Computed values

At the r2SCAN with HSE06 band edges level, In vacancy in wolframite-type InVO4 in P2/c (in the growth that favours it most) shows a formation energy (EF = Eg/2) of 4.00 eV.